Calculated properties

Task: estimate the LDA result for a nickel substitutional on boron in Mg3BN3 in P4/mmm (1 out of 4) (remark: doubtful: the moment doesn't fit the electron count, so bands are partly filled on this k-mesh).
Answer: M_tot per cell 1.756 μ_B and maximum local spin moment 0.890 μ_B

Q: What does r2SCAN give for a neutral missing aluminum atom in Ga6Al2As7Sb in Pmm2 (supercell size: 32 atoms) (remark: doubtful: the moment doesn't fit the electron count, so bands are partly filled on this k-mesh)?
A: The M_tot per cell is 1.886 μ_B and the maximum local spin moment is 0.205 μ_B.

Task: estimate the BLYP result for Cl substituting for O in RbAgO2 in Cmcm (1 in 16).
Answer: M_tot per cell 1.001 μ_B and maximum local spin moment 0.333 μ_B

Q: What does MS-B86bl give for a neutral missing arsenic atom in Ba2Ag2AsSb in P-6m2 (supercell size: 24 atoms) (remark: doubtful: the moment doesn't fit the electron count, so bands are partly filled on this k-mesh)?
A: The M_tot per cell is 0.554 μ_B and the maximum local spin moment is 0.020 μ_B.

Task: estimate the r2SCAN result for a neutral Ga vacancy (site 2 of 3) in Ga3AlP3As in Pmm2 (32-atom cell) (remark: doubtful: the moment doesn't fit the electron count, so bands are partly filled on this k-mesh).
Answer: M_tot per cell 1.667 μ_B and maximum local spin moment 0.348 μ_B

Q: What does PBEsol+U give for an iron substitutional on platinum in a sheet of PtS2 (platinum sulfide) (dopant: Fe, 25%)?
A: The M_tot per cell is 2 μ_B and the maximum local spin moment is 2.615 μ_B.

Q: What does PBEsol give for a lead substitutional on lithium in LiYW2O8 (lithium yttrium tungsten oxide) in P2/c (1 out of 4)?
A: The M_tot per cell is 1 μ_B and the maximum local spin moment is 0.115 μ_B.

Q: What does PBEsol give for a sulfur substitutional on oxygen (4-fold site) in GdO2 (gadolinium oxide) in C2/m (1 out of 16)?
A: The M_tot per cell is 56 μ_B and the maximum local spin moment is 6.869 μ_B.

Q: What does LDA give for Ag substituting for Ge in chalcopyrite ZnGeP2 in I-42d (1 in 8) (remark: doubtful)?
A: The M_tot per cell is 0.460 μ_B and the maximum local spin moment is 0.048 μ_B.

Task: estimate the r2SCAN result for Cr substituting for Cu in H6Cu3ZnO6Cl2 in P-3m1 (1 in 6).
Answer: M_tot per cell 7 μ_B

Q: What does r²SCAN+rVV10 give for a bismuth substitutional on tin in a sheet of SnTeS4 (1 out of 12) (remark: doubtful)?
A: The M_tot per cell is 1 μ_B.

Task: estimate the r²SCAN+rVV10 result for a neutral missing iodine atom (site 3 of 4) in BiI (bismuth iodide) in P-1 (supercell size: 32 atoms).
Answer: M_tot per cell 1 μ_B and maximum local spin moment 0.400 μ_B

Q: What does LDA give for Cu2As2ClF9 in P1 (dopants far apart) (remark: not the ground state)?
A: The M_tot per cell is 0.000 μ_B and the maximum local spin moment is 0.000 μ_B.

Task: estimate the r2SCAN result for a hafnium substitutional on cadmium in stannite-type Cu2CdSiTe4 (1 out of 4) (remark: doubtful).
Answer: M_tot per cell 0.155 μ_B and maximum local spin moment 0.093 μ_B

Q: What does r2SCAN give for Cu substituting for Ni in MnPd6Ni in P4/mmm (1 in 4) (remark: doubtful)?
A: The M_tot per cell is 26.78 μ_B.

Task: estimate the vdW-DF-cx result for a neutral missing iodine atom (site 1 of 3) in Ca2PbI6 (calcium lead iodide) in R-3m (supercell size: 36 atoms) (remark: doubtful: a missing or small moment may come from starting with too little spin, or none).
Answer: M_tot per cell 0.000 μ_B and maximum local spin moment 0.000 μ_B

Task: estimate the r2SCAN result for a neutral missing strontium atom (site 1 of 2) in RaSr3S4 (radium strontium sulfide) in Cmmm (supercell size: 32 atoms).
Answer: M_tot per cell 2 μ_B and maximum local spin moment 0.327 μ_B

Task: estimate the HSE06 result for In substituting for Ti in CaTiF6 in R-3 (1 in 4) (remark: doubtful).
Answer: M_tot per cell 1 μ_B

Q: What does r²SCAN+D3(BJ)-ATM give for a neutral missing tantalum atom in FrRb2TaTe4 (francium rubidium tantalum telluride) in I-42m (supercell size: 32 atoms)?
A: The M_tot per cell is 3 μ_B and the maximum local spin moment is 0.481 μ_B.

Task: estimate the r²SCAN+D3(BJ) result for a neutral missing hydrogen atom in LiH3N3C3O3Cl in R3m (supercell size: 28 atoms) (remark: doubtful: it relaxed to a cell whose proportions differ from the given one's by over 8%).
Answer: M_tot per cell 1 μ_B and maximum local spin moment 0.433 μ_B

Task: estimate the r2SCAN result for a neutral rhenium self-interstitial in Rb2ReBr6 (rubidium rhenium bromide) in Fm-3m (supercell size: 36 atoms) (remark: not the ground state).
Answer: M_tot per cell 9 μ_B and maximum local spin moment 2.172 μ_B

Q: What does EV93 give for an oxygen substitutional on fluorine (site 1 of 2) in In2ZrF6 (indium zirconium fluoride) in C2/m (1 out of 18)?
A: The M_tot per cell is 1 μ_B and the maximum local spin moment is 0.302 μ_B.

Q: What does PBEsol give for a neutral Co vacancy (next to 12 Co) in Co7Cu in Fm-3m (32-atom cell) (remark: doubtful)?
A: The M_tot per cell is 44.61 μ_B.

Task: estimate the MS0 result for a neutral Sn-on-Se antisite (7-fold site) in Cs2SrSn2Se4 in C2/m (27-atom cell).
Answer: M_tot per cell 2.001 μ_B and maximum local spin moment 0.681 μ_B